[r2SCAN with spin–orbit coupling] TbMoO4Cl (C2/m), hole transport: Seebeck coefficient at 600 K (doping 1e+18 per cm³) = 749 μV/K, Seebeck coefficient at 600 K (doping 1e+19 per cm³) = 550 μV/K, Seebeck coefficient at 600 K (doping 1e+20 per cm³) = 351 μV/K, Seebeck coefficient at 600 K (doping 1e+21 per cm³) = 143 μV/K
[HSE06 with spin–orbit coupling] HgGa4As4S (R3m), negative charge carriers (e⁻): Seebeck coefficient at 600 K (doping 1e+18 per cm³) = -250 μV/K, Seebeck coefficient at 600 K (doping 1e+19 per cm³) = -97 μV/K
[HSE06 with spin–orbit coupling] RbCuC2 (P42/mmc), hole transport: Seebeck coefficient at 600 K (doping 1e+18 per cm³) = 817 μV/K, Seebeck coefficient at 600 K (doping 1e+19 per cm³) = 618 μV/K, Seebeck coefficient at 600 K (doping 1e+20 per cm³) = 420 μV/K, Seebeck coefficient at 600 K (doping 1e+21 per cm³) = 222 μV/K
[r2SCAN with spin–orbit coupling] AgMoO3F (P21/m), negative charge carriers (e⁻): Seebeck coefficient at 600 K (doping 1e+18 per cm³) = -773 μV/K, Seebeck coefficient at 600 K (doping 1e+19 per cm³) = -575 μV/K, Seebeck coefficient at 600 K (doping 1e+20 per cm³) = -379 μV/K, Seebeck coefficient at 600 K (doping 1e+21 per cm³) = -200 μV/K
[r2SCAN with spin–orbit coupling] KNaTiO3 (C2/c), holes: Seebeck coefficient at 600 K (doping 1e+18 per cm³) = 761 μV/K, Seebeck coefficient at 600 K (doping 1e+19 per cm³) = 563 μV/K, Seebeck coefficient at 600 K (doping 1e+20 per cm³) = 366 μV/K, Seebeck coefficient at 600 K (doping 1e+21 per cm³) = 184 μV/K
[r2SCAN with spin–orbit coupling] LaVO4 (P21/c), holes: Seebeck coefficient at 600 K (doping 1e+18 per cm³) = 763 μV/K, Seebeck coefficient at 600 K (doping 1e+19 per cm³) = 564 μV/K, Seebeck coefficient at 600 K (doping 1e+20 per cm³) = 367 μV/K, Seebeck coefficient at 600 K (doping 1e+21 per cm³) = 176 μV/K
[HSE06 with spin–orbit coupling] CuScTiS4 (Imma), negative charge carriers (e⁻): Seebeck coefficient at 600 K (doping 1e+18 per cm³) = -105 μV/K, Seebeck coefficient at 600 K (doping 1e+19 per cm³) = -272 μV/K, Seebeck coefficient at 600 K (doping 1e+20 per cm³) = -144 μV/K, Seebeck coefficient at 600 K (doping 1e+21 per cm³) = -75 μV/K
[HSE06 with spin–orbit coupling] LaAlTe2 (Pm), hole transport: Seebeck coefficient at 600 K (doping 1e+18 per cm³) = 413 μV/K, Seebeck coefficient at 600 K (doping 1e+19 per cm³) = 236 μV/K, Seebeck coefficient at 600 K (doping 1e+20 per cm³) = 108 μV/K
[HSE06 with spin–orbit coupling] Au3AsS3 (R3c), hole transport: Seebeck coefficient at 600 K (doping 1e+18 per cm³) = 652 μV/K, Seebeck coefficient at 600 K (doping 1e+19 per cm³) = 454 μV/K, Seebeck coefficient at 600 K (doping 1e+20 per cm³) = 266 μV/K, Seebeck coefficient at 600 K (doping 1e+21 per cm³) = 124 μV/K
[HSE06 with spin–orbit coupling] HgCd2Te2Se (Cmc21), electrons: Seebeck coefficient at 600 K (doping 1e+18 per cm³) = -258 μV/K, Seebeck coefficient at 600 K (doping 1e+19 per cm³) = -103 μV/K
[r2SCAN with spin–orbit coupling] yttrium nitrate (P21/c), hole transport (remark: The holes are so heavy that they may hop rather than move in bands, which the calculation assumes): Seebeck coefficient at 600 K (doping 1e+18 per cm³) = 802 μV/K, Seebeck coefficient at 600 K (doping 1e+19 per cm³) = 604 μV/K, Seebeck coefficient at 600 K (doping 1e+20 per cm³) = 405 μV/K, Seebeck coefficient at 600 K (doping 1e+21 per cm³) = 205 μV/K
[HSE06 with spin–orbit coupling] GeIrTe (P21/c), electrons: Seebeck coefficient at 600 K (doping 1e+18 per cm³) = -688 μV/K, Seebeck coefficient at 600 K (doping 1e+19 per cm³) = -492 μV/K, Seebeck coefficient at 600 K (doping 1e+20 per cm³) = -309 μV/K, Seebeck coefficient at 600 K (doping 1e+21 per cm³) = -149 μV/K
[HSE06 with spin–orbit coupling] HgGa4As4Se (R3m), hole transport: Seebeck coefficient at 600 K (doping 1e+18 per cm³) = 506 μV/K, Seebeck coefficient at 600 K (doping 1e+19 per cm³) = 315 μV/K, Seebeck coefficient at 600 K (doping 1e+20 per cm³) = 154 μV/K, Seebeck coefficient at 600 K (doping 1e+21 per cm³) = 67 μV/K
[HSE06 with spin–orbit coupling] Sr5Sn2P6 (Pbam), hole transport: Seebeck coefficient at 600 K (doping 1e+18 per cm³) = 618 μV/K, Seebeck coefficient at 600 K (doping 1e+19 per cm³) = 419 μV/K, Seebeck coefficient at 600 K (doping 1e+20 per cm³) = 222 μV/K, Seebeck coefficient at 600 K (doping 1e+21 per cm³) = 51 μV/K
[r2SCAN with spin–orbit coupling] Ba2S3 (I41md), negative charge carriers (e⁻): Seebeck coefficient at 600 K (doping 1e+18 per cm³) = -745 μV/K, Seebeck coefficient at 600 K (doping 1e+19 per cm³) = -547 μV/K, Seebeck coefficient at 600 K (doping 1e+20 per cm³) = -348 μV/K, Seebeck coefficient at 600 K (doping 1e+21 per cm³) = -146 μV/K
[HSE06 with spin–orbit coupling] HfZrS6 (Pm), holes: Seebeck coefficient at 600 K (doping 1e+18 per cm³) = 695 μV/K, Seebeck coefficient at 600 K (doping 1e+19 per cm³) = 497 μV/K, Seebeck coefficient at 600 K (doping 1e+20 per cm³) = 301 μV/K, Seebeck coefficient at 600 K (doping 1e+21 per cm³) = 126 μV/K
[HSE06] DyIrSi3 (I4mm), hole transport: Seebeck coefficient at 600 K (doping 1e+18 per cm³) = 4 μV/K, Seebeck coefficient at 600 K (doping 1e+19 per cm³) = 4 μV/K, Seebeck coefficient at 600 K (doping 1e+20 per cm³) = 4 μV/K, Seebeck coefficient at 600 K (doping 1e+21 per cm³) = 3 μV/K
[r2SCAN with spin–orbit coupling] InGeS3 (C2/m), holes (remark: The undoped crystal's own electrons and holes change the coefficient by 10 μV/K or more up to 10¹⁹ per cm³ at 900 K, and the second set's often at heavier doping and lower temperature too. Those values hang on the gap, and on giving electrons and holes the same relaxation time. r2SCAN usually makes a gap too narrow. HSE06 gives these bands a gap of 1.41 eV): Seebeck coefficient at 600 K (doping 1e+18 per cm³) = 683 μV/K, Seebeck coefficient at 600 K (doping 1e+19 per cm³) = 486 μV/K, Seebeck coefficient at 600 K (doping 1e+20 per cm³) = 289 μV/K, Seebeck coefficient at 600 K (doping 1e+21 per cm³) = 98 μV/K
[HSE06 with spin–orbit coupling] Ag2GaAlS4 (I-4), electrons: Seebeck coefficient at 600 K (doping 1e+18 per cm³) = -391 μV/K, Seebeck coefficient at 600 K (doping 1e+19 per cm³) = -202 μV/K, Seebeck coefficient at 600 K (doping 1e+20 per cm³) = -66 μV/K
[r2SCAN with spin–orbit coupling] YAgTe2 (P-421m), hole transport (remark: The undoped crystal's own electrons and holes change the coefficient by 10 μV/K or more up to 10¹⁸ per cm³ at 900 K, and the second set's often at heavier doping and lower temperature too. Those values hang on the gap, and on giving electrons and holes the same relaxation time. r2SCAN usually makes a gap too narrow. HSE06 gives these bands a gap of 1.38 eV): Seebeck coefficient at 600 K (doping 1e+18 per cm³) = 554 μV/K, Seebeck coefficient at 600 K (doping 1e+19 per cm³) = 359 μV/K, Seebeck coefficient at 600 K (doping 1e+20 per cm³) = 183 μV/K, Seebeck coefficient at 600 K (doping 1e+21 per cm³) = 76 μV/K
[r2SCAN with spin–orbit coupling] SrZrWO6 (P-31c), negative charge carriers (e⁻) (remark: The electrons are so heavy that they may hop rather than move in bands, which the calculation assumes): Seebeck coefficient at 600 K (doping 1e+18 per cm³) = -789 μV/K, Seebeck coefficient at 600 K (doping 1e+19 per cm³) = -591 μV/K, Seebeck coefficient at 600 K (doping 1e+20 per cm³) = -393 μV/K, Seebeck coefficient at 600 K (doping 1e+21 per cm³) = -199 μV/K
[r2SCAN with spin–orbit coupling] orthorhombic tantalum nickel selenide, hole transport (remark: The undoped crystal's own electrons and holes change the coefficient by 10 μV/K or more up to 10²⁰ per cm³ at 300 K, up to 10²¹ at 600 K and up to 10²¹ at 900 K, and the second set's often at heavier doping and lower temperature too. Those values, of which some even have their sign reversed, hang on the overlap, and on giving electrons and holes the same relaxation time. r2SCAN can close a real gap. HSE06 gives these bands no gap): Seebeck coefficient at 600 K (doping 1e+18 per cm³) = -16 μV/K, Seebeck coefficient at 600 K (doping 1e+19 per cm³) = -15 μV/K, Seebeck coefficient at 600 K (doping 1e+20 per cm³) = -5 μV/K, Seebeck coefficient at 600 K (doping 1e+21 per cm³) = 29 μV/K
[HSE06 with spin–orbit coupling] Cu3TaTe2Se2 (Cmm2), hole transport: Seebeck coefficient at 600 K (doping 1e+18 per cm³) = 490 μV/K, Seebeck coefficient at 600 K (doping 1e+19 per cm³) = 296 μV/K, Seebeck coefficient at 600 K (doping 1e+20 per cm³) = 137 μV/K, Seebeck coefficient at 600 K (doping 1e+21 per cm³) = 79 μV/K
[r2SCAN with spin–orbit coupling] Na(CH4ON2)Cl·H2O (C2), electrons: Seebeck coefficient at 600 K (doping 1e+18 per cm³) = -513 μV/K, Seebeck coefficient at 600 K (doping 1e+19 per cm³) = -317 μV/K, Seebeck coefficient at 600 K (doping 1e+20 per cm³) = -139 μV/K
[HSE06 with spin–orbit coupling] Ag2CdGeO4 (I-4), holes: Seebeck coefficient at 600 K (doping 1e+18 per cm³) = 621 μV/K, Seebeck coefficient at 600 K (doping 1e+19 per cm³) = 425 μV/K, Seebeck coefficient at 600 K (doping 1e+20 per cm³) = 233 μV/K, Seebeck coefficient at 600 K (doping 1e+21 per cm³) = 84 μV/K
[HSE06 with spin–orbit coupling] lead zirconate (Pba2), hole transport: Seebeck coefficient at 600 K (doping 1e+18 per cm³) = 656 μV/K, Seebeck coefficient at 600 K (doping 1e+19 per cm³) = 458 μV/K, Seebeck coefficient at 600 K (doping 1e+20 per cm³) = 265 μV/K, Seebeck coefficient at 600 K (doping 1e+21 per cm³) = 96 μV/K
[HSE06 with spin–orbit coupling] Na2Al(OH)4Cl (P4/nmm), electrons: Seebeck coefficient at 600 K (doping 1e+18 per cm³) = -484 μV/K, Seebeck coefficient at 600 K (doping 1e+19 per cm³) = -288 μV/K, Seebeck coefficient at 600 K (doping 1e+20 per cm³) = -116 μV/K
[r2SCAN with spin–orbit coupling] half-Heusler FeTiTe, hole transport (remark: The undoped crystal's own electrons and holes change the coefficient by 10 μV/K or more up to 10¹⁸ per cm³ at 900 K, and the second set's often at heavier doping and lower temperature too. Those values hang on the gap, and on giving electrons and holes the same relaxation time. r2SCAN usually makes a gap too narrow): Seebeck coefficient at 600 K (doping 1e+18 per cm³) = 792 μV/K, Seebeck coefficient at 600 K (doping 1e+19 per cm³) = 594 μV/K, Seebeck coefficient at 600 K (doping 1e+20 per cm³) = 396 μV/K, Seebeck coefficient at 600 K (doping 1e+21 per cm³) = 208 μV/K
[r2SCAN with spin–orbit coupling] YMoN3 (Ama2), hole transport (remark: The undoped crystal's own electrons and holes change the coefficient by 10 μV/K or more up to 10¹⁸ per cm³ at 900 K, and the second set's often at heavier doping and lower temperature too. Those values hang on the gap, and on giving electrons and holes the same relaxation time. r2SCAN usually makes a gap too narrow. HSE06 gives these bands a gap of 1.98 eV): Seebeck coefficient at 600 K (doping 1e+18 per cm³) = 752 μV/K, Seebeck coefficient at 600 K (doping 1e+19 per cm³) = 554 μV/K, Seebeck coefficient at 600 K (doping 1e+20 per cm³) = 357 μV/K, Seebeck coefficient at 600 K (doping 1e+21 per cm³) = 164 μV/K
[r2SCAN with spin–orbit coupling] Ag3Sc3TiS8 (R-3m), negative charge carriers (e⁻) (remark: The undoped crystal's own electrons and holes change the coefficient by 10 μV/K or more up to 10¹⁸ per cm³ at 600 K and up to 10¹⁹ at 900 K, and the second set's often at heavier doping and lower temperature too. Those values, of which some even have their sign reversed, hang on the gap, and on giving electrons and holes the same relaxation time. r2SCAN usually makes a gap too narrow. HSE06 gives these bands a gap of 1.61 eV): Seebeck coefficient at 600 K (doping 1e+18 per cm³) = -749 μV/K, Seebeck coefficient at 600 K (doping 1e+19 per cm³) = -584 μV/K, Seebeck coefficient at 600 K (doping 1e+20 per cm³) = -386 μV/K, Seebeck coefficient at 600 K (doping 1e+21 per cm³) = -189 μV/K
[r2SCAN with spin–orbit coupling] Sr3Sc4O9 (R3), negative charge carriers (e⁻): Seebeck coefficient at 600 K (doping 1e+18 per cm³) = -748 μV/K, Seebeck coefficient at 600 K (doping 1e+19 per cm³) = -550 μV/K, Seebeck coefficient at 600 K (doping 1e+20 per cm³) = -353 μV/K, Seebeck coefficient at 600 K (doping 1e+21 per cm³) = -161 μV/K
[r2SCAN with spin–orbit coupling] SrTiN2 (P4/nmm), hole transport (remark: The undoped crystal's own electrons and holes change the coefficient by 10 μV/K or more up to 10¹⁸ per cm³ at 900 K, and the second set's often at heavier doping and lower temperature too. Those values hang on the gap, and on giving electrons and holes the same relaxation time. r2SCAN usually makes a gap too narrow. HSE06 gives these bands a gap of 1.94 eV): Seebeck coefficient at 600 K (doping 1e+18 per cm³) = 716 μV/K, Seebeck coefficient at 600 K (doping 1e+19 per cm³) = 518 μV/K, Seebeck coefficient at 600 K (doping 1e+20 per cm³) = 324 μV/K, Seebeck coefficient at 600 K (doping 1e+21 per cm³) = 148 μV/K